| Compound | Symmetry | Functional | Result |
|---|---|---|---|
| trigonal SnInYBr$_{6}$ | P312, trigonal | r²SCAN+rVV10 | energy above hull (E$_{hull}$) 37 meV per atom; crystal binding energy relative to isolated atoms 3.51 eV/atom; crystal density 4.10 g/cc; heat of formation with spin-orbit effects included -1.351 eV/atom |
| rhombohedral Y$_{3}$CeNa$_{3}$Se$_{8}$ | R-3m, rhombohedral | HSE06 | calculated E$_{g}$ (direct) 2.13 eV; calculated electronic band gap E$_{g}$ with SOC included 1.85 eV; calculated minimum vertical band gap in the presence of SOC 1.95 eV |
| monoclinic bismuth bromide (BiBr$_{3}$) | C2/m, monoclinic | r²SCAN+rVV10 shifted to the HSE06 gap | refractive index n (λ → ∞) 2.28; ε$_{∞}$ 5.18; refractive index at 589 nm 2.42; zero-frequency electronic birefringence Δn(0) 0.046; birefringence Δn at 589 nm 0.058; Abbe number (ν$_{d}$) 12 |
| MnSn2TeO8 | Cmmm | r²SCAN+U | N(E$_{F}$) including spin-orbit coupling 0.10 per eV per atom |
| trigonal Ta$_{6}$CN | P-31c, trigonal | r2SCAN | Re(ε) at 633 nm 6.0; imaginary part of the dielectric function at 633 nm 24 |
| cubic Ni$_{4}$Ag$_{3}$SrO$_{12}$ | Im-3, cubic | r²SCAN+U | Ni–O nearest-neighbor distance 1.95 angstrom; Ag–O nearest-neighbor distance 2.01 angstrom; Sr–O nearest-neighbor distance 2.63 angstrom |
| boron carbide (B$_{13}$C$_{2}$) | - | r2SCAN | number of electrons in occupied 2p states per B atom 2.3; number of electrons in occupied 2p states per C atom 3.4; centre of gravity of the occupied C 2p states with respect to the Fermi energy -4.12 eV |
| cubic InAg$_{2}$Ca | Fm-3m, cubic | r2SCAN | plasma energy ħω_p 6.42 eV; Fermi-surface rms average of v$_{F}$ 9.21 ×10⁵ m/s; λ × ρ$_{0}$ 11.6 ×10⁻¹⁶ Ω m² |